compound; case; method; length of the new H-As bond in the product [Å]; length of the new S-Ga bond in the product [Å]
clean (110) surface of GaAs; reaction H2S → SH* + H* (dissociative adsorption), lateral cell area of 1.35 nm²; r²SCAN+rVV10; 1.51; 2.23